DFT results

CHCC on the (110) surface of tungsten was studied in rev-vdW-DF2, where its shortest C–W bond length between adsorbate and surface equals 2.04 Å, its longest C–C bond in the adsorbed species equals 1.48 Å and its carbon–hydrogen bond length in the adsorbate equals 1.10 Å.